DFT results

With r2SCAN+rVV10, we obtain for the (104) facet of YCu2Ge2 (yttrium copper germanide) [I4/mmm] a surface energy σ of 1.4 J/m2.
With r2SCAN+rVV10, we obtain for the (10-1) facet of Zr2Se3S [Pm] a surface energy σ of 0.6 J/m2.
With r2SCAN+rVV10, we obtain for the (11-23) facet of Cd5SeS4 [R3m] a surface energy σ of 0.7 J/m2.
Calculations on the (20-21) facet of hexagonal iron monogermanide [P6/mmm] with r2SCAN yield a surface energy σ of 1.4 J/m2.
Calculations on the (11-1) facet of CuCd2InS4 (copper cadmium indium sulfide) [Cm] with r2SCAN yield a surface energy σ of 0.4 J/m2.
Calculations on the (001) facet of Ti5GeSi2 [I4/mcm] with r2SCAN yield a surface energy σ of 2.0 J/m2.
Calculations on the (012) facet of Ca2Ga3Ge (calcium gallium germanide) [Pmm2] with r2SCAN yield a surface energy σ of 0.8 J/m2.
With r2SCAN, we obtain for the (11-20) facet of Sr6CdHf(BO3)6 [R-3] a surface energy σ of 0.9 J/m2.
With r2SCAN+rVV10, we obtain for the (110) surface of MgCd2S3 [Cmc21] a surface energy σ of 0.6 J/m2.
Calculations on the (100) facet of Y2SiS [I4_1/amd] with r2SCAN yield a surface energy σ of 0.8 J/m2.
With r2SCAN, we obtain for the (20-21) surface of SrMg2P2 [P-3m1] a surface energy σ of 0.8 J/m2.
Calculations on the (013) surface of MgCoNi [Imma] with r2SCAN yield a surface energy σ of 1.8 J/m2.
With r2SCAN, we obtain for the (1-12) surface of Y4Al4O11 [P1] a surface energy σ of 1.5 J/m2.
Calculations on the (0001) surface of ThZr2Co9 [R-3m] with r2SCAN yield a surface energy σ of 2.1 J/m2.
Calculations on the (100) facet of simmonsite (Na2LiAlF6) with r2SCAN+rVV10 yield a surface energy σ of 0.7 J/m2.
With r2SCAN, we obtain for the (0001) surface of BaCu2SnSe4 [P3121] a surface energy σ of 0.5 J/m2.